Calculated properties

* the gas-phase oxidative addition Rh(MeCp) + CH3OH → RhH(CH3O)(MeCp): ωB97M-V//ωB97X-D3(BJ) quantum tunnelling correction factor at 100 °C from the Eckart model for the singlet pathway's highest transition state 2.5, quantum tunnelling correction factor at 200 °C from the Eckart model for the singlet pathway's highest transition state 1.8, quantum tunnelling correction factor at 300 °C from the Eckart model for the singlet pathway's highest transition state 1.5, quantum tunnelling correction factor at 400 °C from the Eckart model for the singlet pathway's highest transition state 1.3
* the gas-phase protolysis WH2Cp2 + CH3CH2OH → WH(CH3CH2O)Cp2 + H2: ωB97M-V//ωB97X-D3(BJ) Eckart tunnelling correction κ for the highest-energy TS at 100 °C 4.8, Eckart tunnelling correction κ for the highest-energy TS at 200 °C 2.3, Eckart tunnelling correction κ for the highest-energy TS at 300 °C 1.7, Eckart tunnelling correction κ for the highest-energy TS at 400 °C 1.5